| Formula | Space group | Case | Functional | Remark | Result | experiment |
|---|---|---|---|---|---|---|
| CaHgCl2 | R-3m | +1.12% shear strain between [0001] and [11-20] | r²SCAN | - | minimum optical phonon frequency ω<sub>min</sub> at the Γ point (imaginary modes negative) 16.19 cm-1; mean electronic dielectric constant ε<sub>∞</sub> 3.105; zero-frequency electronic refractive index (directional average) 1.762 | - |
| Cs2MgH4 | I4/mmm | +0.8% uniaxial strain along [100] | HSE06 | - | calculated E<sub>g</sub> 3.94 eV | - |
| monoclinic Cu2 Hg1 In2 S4 Se1 | Cm, No. 8 | - | PET-OMAD-S (machine-learned potential) | - | volume per atom 22.3 A^3/atom | - |
| KDyTe2 | R-3m | - | PBEsol | - | calculated E<sub>g</sub> 0.00 eV | - |
| trigonal Ba1 O6 Ta2 | P-31m, No. 162 | +1.5% biaxial strain in the (11-20) plane | r²SCAN | - | static k value 16.1 | Ba1 O6 Ta2 (phase not stated): static permittivity 22 (film, sputtered) |
| orthorhombic Sc3 Zr1 | Cmmm, No. 65 | - | BLYP | - | DOS within ~0.2 eV of E<sub>F</sub> 1.736 states/eV per atom; average v<sub>F</sub> 2.077 10⁵ m/s | - |
| cubic Ge4 Hf4 Pd1 Pt3 | P-43m, No. 215 | on the lattice of Ti4PdPt3Ge4 | HSE06 | - | average nearest-neighbour interatomic distance 2.556 Å; ⟨d<sub>NN</sub>⟩ (Hf site, 4-fold coordination) 2.565 Å | - |
| monoclinic Be1 Mn4 Se2 Te3 | Cm, No. 8 | - | r²SCAN | not the ground state | volume per atom 27.5 A^3/atom | - |
| orthorhombic C3 Ti1 Zr2 | Immm, No. 71 | - | r²SCAN | - | electron-phonon resistivity at 300 K 22.1 μΩ-cm | - |
| cubic Br6 Fr2 In1 Tl1 | Fm-3m, No. 225 | - | PBEsol+D3(BJ)-ATM+SOC | without LO-TO splitting | highest optical phonon frequency at Γ 178 cm-1 | - |
| rhombohedral Cu1 F3 | R-3c, No. 167 | +1.2% biaxial strain in the (10-10) plane | HSE06 | doubtful | strain energy -139.6 meV per atom; average in-plane stress (tensile positive) -1.650 GPa | - |
| orthorhombic Ag2 Ge1 S2 Te1 | Cmc2<sub>1</sub>, No. 36 | +4.5% shear strain between [010] and [001] | LDA | - | minimum optical phonon frequency ω<sub>min</sub> at the Γ point (imaginary modes negative) 22.08 cm-1 | - |
| cristobalite-type AlPO4 | I-4 | -1% biaxial strain in the (001) plane | B1WC | - | calculated E<sub>g</sub> 7.55 eV | unstrained AlPO4 (phase not stated): optical gap 8.1 eV |
| orthorhombic Ca2 O3 Zn1 | Immm, No. 71 | - | BEEF-vdW | - | orientationally averaged effective hole mass (harmonic average) 2.118 m₀; polycrystalline shear modulus in the Voigt-Reuss-Hill approximation 46.00 GPa; Hill-averaged Young's modulus 119.3 GPa; Poisson's ratio ν<sub>H</sub> in the Hill approximation 0.296; v<sub>L</sub> (polycrystal) 6.341 km s⁻¹ | - |
| tetragonal Fe1 Ti4 | I4/m, No. 87 | at 6 GPa | r²SCAN-L | - | volume per atom 14.7 A^3/atom | - |
| tetragonal C1 N1 Ru1 W1 | I4<sub>1</sub>md, No. 109 | - | HSE06 | - | minimum optical phonon frequency ω<sub>min</sub> at the Γ point (imaginary modes negative) -291.5 cm-1 | - |